Computed values

We ran r2SCAN ΔSCF on Hf on La's site next to N on O's site in hexagonal La2O3 (space group P-3m1) (charge 0, on the O site with 4 La at 2.37 to 2.45 Å, atom: O with 1 Hf at 2.02 Å and 3 La at 2.47 to 2.65 Å, 2.0 Å from the defect) (remark: such values missed their lab check) and found that its O 1s BE shift referenced to the same crystallographic site in the pristine host is 0.52 eV, its O 1s XPS chemical shift vs. the mean of all oxygen sites in the defect-free crystal is 0.65 eV, its initial-state O 1s binding-energy shift with respect to the corresponding site in the pristine crystal is 0.45 eV and its final-state term of the O 1s CLS (referenced to the equivalent site in the defect-free bulk) is 0.07 eV.

We ran r2SCAN ΔSCF on an O atom (neighbours Ga at 1.85 Å (which has 4 O), Zn at 1.92 Å (4 O), In at 2.06 Å (4 O); 3.03 Å from the defect) at an O vacancy (charge 0; the missing O was bonded to 1 In, 1 Ga and 1 Zn; nearest metals Ga at 1.7 Å, Zn at 1.7 Å, In at 2.9 Å, Ga at 3.1 Å and Ga at 3.2 Å) in a-In–Ga–Zn–O with cation ratio In:Ga:Zn = 1:2:1 (remark: not checked against measurements; a learned potential made the glass; includes a lasting rearrangement of the glass) and found that its ΔEB(O 1s) with respect to the pristine-film O average is 0.62 eV.

When an O atom (bonded to 2 Si at 1.59 to 1.60 Å with an angle of 133°; 3.0 Å from the defect's centre; 1.8 Å into the amorphous SiO2 from the interface at the C face (000-1) of 4H-SiC) at a C dangling bond (backed by three Si) with added F (charge 0; 0.2 Å into the 4H-SiC from the interface at the C face (000-1) of 4H-SiC) in a stack of SiO2 on the basal planes of 4H-SiC is calculated with PBEsol ΔSCF on HSE06 geometries (remark: atoms' shifts narrowly missed their lab check; one small model of the interface), the ΔBE(O 1s) vs. the interior mean of defect-free amorphous SiO2 is -0.68 eV, the initial-state (IS) core-level shift ΔEIS of O 1s, with the mean binding energy inside the defect-free amorphous SiO2 taken as zero is -0.27 eV and the final-state term in ΔEB(O 1s), taking the interior mean of the defect-free amorphous SiO2 as zero is -0.41 eV.

We ran PBEsol ΔSCF on HSE06 geometries on an O atom (bonded to 4 Hf at 2.17 to 2.24 Å; 3.1 Å from the defect's centre; 2.6 Å into the monoclinic HfO2 from the interface) at an O vacancy (charge -1; spin moment 1 μB; 0.8 Å into the monoclinic HfO2 from the interface) in a stack of m-phase HfO2(001) on an amorphous SiO2 layer (remark: atoms' shifts narrowly missed their lab check; one small model of the interface; the mean of any spin-split line) and found that its O 1s core-level shift (CLS) referenced to the mean binding energy within the m-HfO2 in the absence of the defect is -0.24 eV.

We ran r2SCAN ΔSCF on r2SCAN+rVV10 geometries on an O atom (in C2H2F3O2; bonded to C, and to Si of the surface) of reacted CF3COOH (turned into C2H2F3O2 (with H from the slab, on Si)) on hydrogen-passivated Si(111) surface with one H per outermost Si atom (at a coverage of 0.87/nm²) (remark: not checked against measurements; other products may be lower) and found that its ΔBE(O 1s) vs. O bonded to C in CF3COOH(g) is -2.60 eV, its initial-state component of the O 1s binding energy shift with respect to O bound to C in gaseous CF3COOH is -0.15 eV and its O 1s core-level shift minus its initial-state part, relative to O bonded to C in gas-phase CF3COOH is -2.45 eV.

We ran HSE06 ΔSCF on an O atom (bonded to 2 Si at 1.66 Å with an angle of 162°; 3.0 Å from the defect's centre; 2.7 Å into the amorphous SiO2 from the SiO2/HfO2 interface nearest the channel's lower face) at a Si dangling bond (backed by two Ge and one Si) with added OH (charge 0; 0.3 Å into the amorphous SiO2 from the Si0.75Ge0.25/SiO2 interface at the channel's lower face) in a stack of Si0.75Ge0.25(001) channel strained to Si with HfO2/SiO2 as gate dielectric (remark: atoms' shifts narrowly missed their lab check; one small model of the interface; the alloy is an ordered stand-in) and found that its EB(O 1s) − mean EB(O 1s, interior of defect-free a-SiO2 on the upper channel face) is 0.34 eV.

We ran HSE06 ΔSCF on r2SCAN geometries on an O atom (of a hydroxyl; neighbours In at 2.22 Å (which has 5 O), In at 2.30 Å (5 O), In at 2.44 Å (6 O); H at 0.975 Å; 0.98 Å from the defect) at two interstitial H from a split H2 (charge 0; as one H on metal and a hydroxyl; the metals nearest to either H are Zn at 1.7 Å, In at 2.1 Å, In at 2.6 Å, In at 2.8 Å and In at 2.9 Å) in amorphous In-Zn oxide (In:Zn = 2:1) (remark: a learned potential made the glass) and found that its ΔEB(O 1s) with respect to the pristine-film O average is 1.64 eV.

We ran HSE06 ΔSCF on an O atom (bonded to 3 Si at 1.77 to 1.79 Å; 4.8 Å from the defect's centre; 4.2 Å into the amorphous SiO2 from the interface) at an O vacancy (charge +2; 1.3 Å into the amorphous SiO2 from the interface) in a stack of a-SiO2 on (-201)-oriented β-Ga2O3 (remark: atoms' shifts narrowly missed their lab check; one small model of the interface; includes a wider rearrangement of the stack; atoms move off their sites) and found that its O 1s CLS vs. the same atom with the defect absent is 2.56 eV.

When an O atom (neighbours Zn at 1.93 Å (which has 4 O), Zn at 2.03 Å (3 O), Zn at 2.03 Å (4 O), Zn at 2.08 Å (5 O); 3.26 Å from the defect) at an O vacancy holding one H (charge -1; as H on metal; the missing O was bonded to 1 In, 1 Ga and 2 Zn; nearest metals Zn at 1.6 Å, Zn at 1.8 Å, Ga at 2.2 Å, In at 2.3 Å and Zn at 2.6 Å) in a-In–Ga–Zn–O with cation ratio In:Ga:Zn = 1:3:6 is calculated with r2SCAN ΔSCF (remark: not checked against measurements; a learned potential made the glass; it may ionize in a larger cell; metals trap two of the electrons, and in HSE06 such forms are almost never as stable as charge +1; without the cell's charged background, about 0.2 eV higher per unit of positive charge), the ΔEB(O 1s) with respect to the pristine-film O average is -0.72 eV.

When an O atom (neighbours Zn at 1.93 Å (which has 3 O), In at 2.19 Å (6 O), In at 2.20 Å (6 O), In at 2.32 Å (5 O); 2.56 Å from the defect) at an O vacancy (charge +2; the missing O was bonded to 2 In and 2 Zn; nearest metals Zn at 2.4 Å, In at 2.5 Å, Zn at 2.7 Å, In at 2.8 Å and Zn at 2.9 Å) in a-InZnO (In:Zn = 1:1) is calculated with HSE06 ΔSCF on r2SCAN geometries (remark: not checked against measurements; a learned potential made the glass; without the cell's charged background, about 0.2 eV higher per unit of positive charge), the ΔEB(O 1s) with respect to the pristine-film O average is 0.45 eV.

When an O atom (in a molecule with no bond to the surface; bonded to C; accepting 2 H bonds from O) of intact adsorbed acetic acid on α-quartz SiO2(0001) surface at a geminal hydroxyl coverage of 9.7 nm⁻² (at a coverage of 0.70/nm²) is calculated with HSE06 ΔSCF on r2SCAN+rVV10 geometries (remark: not checked against measurements), the ΔBE(O 1s) vs. O bonded to C in AcOH(g) is 0.40 eV.

We ran r2SCAN ΔSCF on an O atom (neighbours Ga at 1.84 Å (which has 4 O), Ga at 1.92 Å (4 O), Zn at 1.98 Å (3 O); 2.45 Å from the defect) at an O vacancy holding one H (charge +1; as H on metal; the missing O was bonded to 1 Ga and 3 Zn; nearest metals Zn at 1.9 Å, Zn at 1.9 Å, Ga at 2.0 Å, Zn at 2.4 Å and Zn at 3.7 Å) in a-GaZnO (Ga:Zn = 1:1) (remark: not checked against measurements; a learned potential made the glass; without the cell's charged background, about 0.2 eV higher per unit of positive charge) and found that its ΔEB(O 1s) with respect to the pristine-film O average is 0.04 eV.

When an O atom (bonded to 1 Si at 1.60 Å and 1 Al at 1.68 Å with an angle of 121°; bonded to the added Al; 4.3 Å into the amorphous SiO2 from the interface) at a Si dangling bond (backed by three O) with Al in place of the Si (charge 0; 3.2 Å into the amorphous SiO2 from the interface) in a stack of SiO2/Si(001) interface is calculated with r2SCAN ΔSCF on HSE06 geometries (remark: atoms' shifts narrowly missed their lab check; one small model of the interface), the ΔBE(O 1s) vs. the interior mean of defect-free amorphous SiO2 is -0.75 eV.

When an O atom (bonded to 2 Si at 1.62 Å with an angle of 141°; 2.0 Å from the defect's centre; 1.8 Å into the amorphous SiO2 from the interface) at a Si dangling bond (backed by two O and one Si) with added F (charge 0; 1.7 Å into the amorphous SiO2 from the interface) in a stack of SiO2 on (110)-oriented Si0.75Ge0.25 strained to match the silicon lattice is calculated with HSE06 ΔSCF (remark: atoms' shifts narrowly missed their lab check; one small model of the interface), the O 1s CLS vs. the same atom with the defect absent is 0.21 eV.

We ran r2SCAN ΔSCF on r2SCAN+rVV10 geometries on an O atom (bonded to H and O; donating an H bond to O) of intact adsorbed H2O2 on hydroxylated anatase TiO2 (001) facet with 4.7 singly coordinated OH groups per nm² (at a coverage of 0.78/nm²) (remark: not checked against measurements; the real surface's full reconstruction is left out; less sure, as electrons probably drifted into a level that the hole pulls down) and found that its O 1s core-level shift (CLS) referenced to the O with H and O as bonded neighbors in isolated gas-phase H2O2 is -1.54 eV and its O 1s final-state shift referenced to the O bonded to O and H in H2O2(g) is -2.40 eV.

We ran HSE06 ΔSCF on r2SCAN geometries on an O atom (of a hydroxyl; neighbours Zn at 2.00 Å (which has 4 O), Zn at 2.05 Å (3 O), Zn at 2.05 Å (6 O); H at 0.980 Å; 0.98 Å from the defect) at interstitial H (charge -1; as a hydroxyl; nearest metals Zn at 2.5 Å, Zn at 2.5 Å, Zn at 2.7 Å, Ga at 2.8 Å and In at 3.1 Å) in a-In–Ga–Zn–O with cation ratio In:Ga:Zn = 1:1:2 (remark: a learned potential made the glass; it may ionize in a larger cell; metals trap two of the electrons, and in HSE06 such forms are almost never as stable as charge +1; includes a lasting rearrangement of the glass; without the cell's charged background, about 0.2 eV higher per unit of positive charge) and found that its ΔEB(O 1s) with respect to the pristine-film O average is 0.69 eV.

We ran LAK ΔSCF on r2SCAN geometries on an O atom (of a hydroxyl; neighbours Ga at 1.84 Å (which has 5 O), Zn at 1.93 Å (4 O); H at 0.993 Å; 0.99 Å from the defect) at interstitial H (charge +1; as a hydroxyl; nearest metals Zn at 2.5 Å, Ga at 2.5 Å, Ga at 2.6 Å, Zn at 2.6 Å and Ga at 2.7 Å) in a-In–Ga–Zn–O with cation ratio In:Ga:Zn = 1:4:1 (remark: a learned potential made the glass; without the cell's charged background, about 0.2 eV higher per unit of positive charge) and found that its ΔEB(O 1s) with respect to the pristine-film O average is 0.92 eV.

We ran r2SCAN ΔSCF on C on O's site next to Sc on Hf's site in monoclinic HfO2 (space group P21/c) (charge +3, on the O site with 3 Hf at 2.04 to 2.14 Å, atom: O with 1 C at 1.36 Å, 1 Sc at 2.31 Å and 2 Hf at 2.31 to 2.33 Å, 1.4 Å from the defect) (remark: such values missed their lab check) and found that its O 1s BE shift referenced to the same crystallographic site in the pristine host is 3.29 eV, its O 1s XPS chemical shift vs. the mean of all oxygen sites in the defect-free crystal is 3.04 eV, its initial-state O 1s binding-energy shift with respect to the corresponding site in the pristine crystal is 3.09 eV and its final-state term of the O 1s CLS (referenced to the equivalent site in the defect-free bulk) is 0.20 eV.

We ran r2SCAN ΔSCF on an O atom (neighbours Zn at 1.96 Å (which has 4 O), Zn at 1.96 Å (4 O), Zn at 2.01 Å (4 O), Zn at 2.02 Å (4 O)) in a-GaZnO (Ga:Zn = 1:5) (undefected host, quenched structure no. 7) (remark: not checked against measurements; a learned potential made the glass) and found that its ΔEB(O 1s) with respect to the pristine-film O average is -0.54 eV.

When an O atom (bonded to 2 H, and to In of the surface) of intact adsorbed H2O on clean InP(110) surface (at a coverage of 0.68/nm²) is calculated with HSE06 ΔSCF on r2SCAN+rVV10 geometries (remark: not checked against measurements), the shift in O 1s core ionisation energy relative to oxygen attached to 2 H in H2O gas is -1.63 eV.

When an O atom (bonded to 2 Al at 1.80 to 1.95 Å and 1 Ta at 2.12 Å; 1.9 Å into the amorphous Al2O3 from the electrode's outer plane) in a stack of amorphous Al2O3 between TaN(001) electrodes is calculated with r2SCAN ΔSCF (remark: atoms' shifts narrowly missed their lab check; one small model of the interface; the stack has a lower, rebuilt form; the shift's zero is unsure by a few tenths of an eV), the O 1s binding energy shift relative to the average in amorphous Al2O3 at 3 to 5.5 Å from the metal is -1.16 eV.

We ran PBEsol ΔSCF on r2SCAN geometries on the H-F pair (H_i–F_O) in zircon (ZrSiO4) (charge 0, atom: O with 1 Si at 1.65 Å and 2 Zr at 2.11 to 2.17 Å, 2.2 Å from the defect) (remark: such values missed their lab check) and found that its O 1s BE shift vs. pristine crystal is -0.46 eV.

When an O atom (bonded to 2 Ga at 1.81 to 1.89 Å and 1 Zn at 1.92 Å; 3.8 Å from the defect's centre; 5.7 Å into the amorphous InGa3Zn2O8 from the other interface) at an O vacancy with added 2 H (charge +2; 5.9 Å into the amorphous InGa3Zn2O8 from the interface) in a stack of amorphous HfO2/amorphous InGa3Zn2O8 heterostructure is calculated with r2SCAN ΔSCF on HSE06 geometries (remark: atoms' shifts narrowly missed their lab check; one small model of the interface; includes a wider rearrangement of the stack; atoms move off their sites; the passivant doesn't stay bonded at the defect), the O 1s CLS vs. the same atom with the defect absent is -0.19 eV.

We ran r2SCAN ΔSCF on an O atom (neighbours Ga at 1.85 Å (which has 5 O), Zn at 1.97 Å (4 O), In at 2.20 Å (6 O), In at 2.58 Å (6 O)) in a-In–Ga–Zn–O with cation ratio In:Ga:Zn = 2:1:2 (undefected host, quenched structure no. 6) (remark: not checked against measurements; a learned potential made the glass) and found that its ΔEB(O 1s) with respect to the pristine-film O average is -0.43 eV.